[r²SCAN-D4//ωB97X-D3(BJ)] gas-phase Cl⁺ formation via e⁻ + OsCl → Os + Cl⁺ + 2e⁻ (remark: not checked against measurements; includes a large, rough spin-orbit shift): minimum energy thermochemically required for the reaction at 0 K = 16.99 eV
[r²SCAN + Boltzmann transport with a constant mean free path] Ag2GeLi (Fm-3m, No. 225), r2SCAN structure (remark: not checked against measurements): orbital magnetoresistance with the field perpendicular to the current (three-axis average, field × mean free path = 100 T nm) = 0.45 %, orbital magnetoresistance with the field perpendicular to the current (three-axis average, field × mean free path = 1000 T nm) = 20 %, longitudinal Lorentz-force magnetoresistance Δρ/ρ_0 (three-axis mean, B × mean free path = 100 T nm) = 0.43 %, longitudinal Lorentz-force magnetoresistance Δρ/ρ_0 (three-axis mean, B × mean free path = 1000 T nm) = 16 %
[r²SCAN+rVV10] 6-atom rhodium nucleus on the clean α-Al2O3(0001) surface, lowest form found, unreacted with the surface (remark: this method missed its lab check; the flat form isn't level): island binding energy per atom with respect to well-separated adatoms (> 0 if bound) = 1.65 eV, E_(N−1) + E_1 − E_N (adsorbed clusters and isolated adatom) = 2.20 eV, energy per atom above the bulk-metal reference = 2.03 eV, energy released per atom on forming the adsorbed cluster from free gas-phase atoms (positive if exothermic) = 3.76 eV, reaction energy for dissociation into adsorbed fragments of 4 and 2 atoms = 2.94 eV, reaction energy for dissociation into adsorbed fragments of 3 and 3 atoms = 3.58 eV
[transition-state theory on RPBE//r²SCAN+rVV10] Si3N4(0001) (β phase) covered by NH2 at 6.0 per nm² and NH at 6.0 per nm², etch step (*N)2(*NH)SiF + HCOOH(g) → (*N)2SiF(OCHO)···*NH2 (HCOOH adding across the Si-N back bond (to *NH)), 1.50 nm² cell (remark: r2SCAN+rVV10 missed its lab check on barriers; a lower path may exist): log10 of the reaction rate per free site (s⁻¹) from the gas at 1 Torr and 25 °C = -21.6, log10 of the reaction rate per free site (s⁻¹) from the gas at 1 Torr and 250 °C = -12.2, log10 of the reaction rate per free site (s⁻¹) from the gas at 1 Torr and 600 °C = -7.1, log10 k_ads→TS (s⁻¹) at 25 °C, adsorbed state as reactant = -12.0
[PBE0-D3(BJ)] gaseous AlBr3(NHMe2): dipole moment of the molecule, μ = 6.42 D, HOMO energy, E_HOMO = -7.80 eV, theoretical E_LUMO − E_HOMO = 7.05 eV, ZPE = 263.3 kJ mol⁻¹, S°(298 K) = 448 J/(mol K), harmonic wavenumber of the most intense infrared absorption = 463 cm-1
[HSE06 on r²SCAN geometries] amorphous In-Ga mixed oxide with a molar In-to-Ga ratio of 1:5, O atom (bonded to 2 In and 2 Ga at 1.83 to 2.54 Å), defect-free, quenched sample 1 (remark: such values missed their lab check; a learned potential made the glass): electric quadrupole coupling constant C_Q of the O-17 nucleus = -3.40 MHz
[rev-vdW-DF2] pristine Cu(111), ordered monolayer of the phosphonic acid C18H39O3P (R-PO(OH)2 → RPO3* + H2, R = octadecyl), 5.21 molecules per nm², 2 per cell (remark: this kind of calculation missed its lab check; such changes were mostly too negative; includes a rearrangement of the surface): work function difference (coated minus uncoated) = -0.59 eV
[r²SCAN+rVV10] non-crystalline SiO2 with 4.1 surface OH groups per square nanometer, reaction OH* + PhPO3H2 → C6H6O3P* + H2O (PhPO3H2 = phenylphosphonic acid), 1.45 nm² cell (remark: not checked against measurements; one patch of a glass that a learned potential made; the slab has a lower form): reaction energy from the separated reactants to the adsorbed products = -1.32 eV, energy of the separated products relative to the separated reactants = -0.62 eV, E(separated products) − E(separated reactants), with the surface annealed = -0.92 eV, desorption energy of the gaseous by-product = 0.70 eV
[r²SCAN+rVV10 on r²SCAN geometries] extra K atom in organosilicate glass (SiCOH) with CH2 as a quarter of its bridges, charge +1, mean over cells (remark: not checked against measurements; the glass is a bond-switching model): migration barrier over 10 Å from the lowest-energy site = 0.99 eV
[rev-vdW-DF2//r²SCAN+rVV10] bare Mo(110) surface, MoOF4 adsorbed on a full inhibitor layer of bis(dimethylamino)dimethylsilane (bound by SiMe2(NMe2)2 → SiC6H17N2* + ½ H2; 2.0 per nm²), 1.54 nm² cell (remark: not checked against measurements; its electronic state is in doubt; the inhibitors move aside, over an unknown barrier): energy of molecular adsorption, with negative values meaning bound = -3.33 eV
[ωB97M-V//ωB97X-D3(BJ)] dissociation of gaseous CF3NO⁻ into CF3 and NO⁻, parent molecule: trifluoronitrosomethane (remark: not checked against measurements): dissociation energy at 0 K = 3.42 eV
[HSE06 on r²SCAN geometries] amorphous In-Ga-Zn oxide (In:Ga:Zn = 2:1:1), O atom (bonded to 3 In and 1 Zn; 3.13 Å from the defect) at an O vacancy holding one H (charge +1; as H on metal; the missing O was bonded to 2 In and 2 Zn; nearest metals Zn at 2.0 Å, In at 2.2 Å, In at 2.2 Å, Zn at 2.5 Å and Zn at 3.5 Å) (remark: such values missed their lab check; a learned potential made the glass): electric quadrupole coupling constant C_Q of the O-17 nucleus = 1.41 MHz
[ωB97M-V/SMD//B3LYP-D4] Sn–O bond rupture upon HF2⁻ attack on the Sn-silicate model compound Sn(OH)3-OSi(OH)3 in aqueous media, 3 further explicit waters, etchant at 1 mol/L, a path on which the metal first binds the new group (remark: this method missed its lab check; the metal has fewer neighbors than in many solids, so may react far more easily than its film; the metal may hold too few waters; ωB97M-V's barriers on metals are below measured ones; forms with a further bridge, which can be much lower, were left out): gas-phase electronic component of the free-energy barrier at 25 °C = 4.1 kJ mol⁻¹, continuum solvation contribution to the Gibbs energy of activation at 25 °C = 46.5 kJ mol⁻¹, zero-point component ΔE_ZPE of the Gibbs activation energy at 25 °C = -0.1 kJ mol⁻¹, thermal correction to ΔH‡ at 25 °C (ZPE not included) = -2.4 kJ mol⁻¹, −TΔS‡ at 25 °C = 4.0 kJ mol⁻¹
[RPBE on rescaled r²SCAN geometries] AlRu (Pm-3m, No. 221), free-standing 0.78 nm thick (111) film, 9 atomic layers, both faces Al-terminated, with 6.5 O atoms/nm² adsorbed in an ordered layer on the top face, 300 K, current along [1-21] (remark: not checked against measurements): ballistic conductance per unit width for a Fermi level shift of -0.2 eV = 5.90 G₀/nm, ballistic conductance per unit width for a Fermi level shift of -0.1 eV = 5.13 G₀/nm, ballistic conductance per unit width for a Fermi level shift of +0.1 eV = 5.35 G₀/nm, ballistic conductance per unit width for a Fermi level shift of +0.2 eV = 5.81 G₀/nm
[r²SCAN+rVV10] vacuum-separated HfO2 (001) slab containing 6 cation planes and constructed from the antipolar orthorhombic structure (space group Pbca), indexed on a 10.0 × 5.2 × 5.0 Å cell, with 2 HF taken up on each face per 52 Å² cell (remark: not checked against measurements): average bond distance in metal layer 1 counting inward from the surface (mean of top and bottom) = 2.090 angstrom, average bond distance in metal layer 2 counting inward from the surface (mean of top and bottom) = 2.133 angstrom, average bond distance in metal layer 3 counting inward from the surface (mean of top and bottom) = 2.133 angstrom
[r²SCAN+rVV10//rev-vdW-DF2] SiH3N(CH3)2 on the Si-terminated IrSi(011) surface (axes b < a < c) (remark: the same calculation in rev-vdW-DF2 missed its lab check; a pose with a barely broken bond is lower; some starts fell apart, so it may be short-lived): ΔE_ads (negative for stable adsorption) = -1.75 eV, formation energy w.r.t. CH4(g) + NH3(g) + SiH4(g) + H2(g) = 0.11 eV